Within harmonic transition-state theory on optB88-vdW//rev-vdW-DF2, the reaction CNH2* → CNH* + H* on Si/Ti-terminated C54-TiSi2(131) (axes a < b < c) (remark: the same calculation in rev-vdW-DF2 missed its lab check on barriers) is found to have a log10 of the rate constant of the forward reaction in s⁻¹ at 200 °C of 1.3, a log10 of the rate constant of the forward reaction in s⁻¹ at 300 °C of 3.4, a log10 of the rate constant of the forward reaction in s⁻¹ at 400 °C of 4.9 and a log10 of the reverse rate coefficient in s⁻¹ per surface site at 300 °C, for unit coverages of the reacting species of 3.2.

Within harmonic transition-state theory on rev-vdW-DF2, the reaction Ir(acac)3* → Ir(CH3C(O)CC(CH3)O)(acac)2* + H* on Ir(111) precovered with 1.2 acac per nm² (1.61 nm² cell, acac: acetylacetonate) (remark: this method missed its lab check on clean surfaces' barriers; may be too fast, as any rise to the separated fragments isn't counted) is found to have a log10 of the rate constant of the forward reaction in s⁻¹ at 200 °C of 11.4, a log10 of the rate constant of the forward reaction in s⁻¹ at 300 °C of 11.8 and a log10 of the rate constant of the forward reaction in s⁻¹ at 400 °C of 12.1.

*CHC(O)CHC(C)O + *O → *CC(O)CHC(C)O + *OH on Mo(111) was studied in harmonic transition-state theory on RPBE//rev-vdW-DF2, where its base-10 logarithm of the per-site forward rate constant in s⁻¹ at 200 °C and unit coverages equals 2.9, its base-10 logarithm of the per-site forward rate constant in s⁻¹ at 300 °C and unit coverages equals 4.7, its base-10 logarithm of the per-site forward rate constant in s⁻¹ at 400 °C and unit coverages equals 6.0 and its log10 of the reverse rate coefficient in s⁻¹ per surface site at 300 °C, for unit coverages of the reacting species equals 10.1.

Within harmonic transition-state theory on optB88-vdW//rev-vdW-DF2, the dissociation step *CH₂OH → *CH₂ + *OH on the (211) facet of Rh (remark: the same calculation in rev-vdW-DF2 missed its lab check on barriers) is found to have a log10 of the rate constant of the forward reaction in s⁻¹ at 200 °C of 6.3, a log10 of the rate constant of the forward reaction in s⁻¹ at 300 °C of 7.6, a log10 of the rate constant of the forward reaction in s⁻¹ at 400 °C of 8.6 and a log10 of the reverse rate coefficient in s⁻¹ per surface site at 300 °C, for unit coverages of the reacting species of 0.9.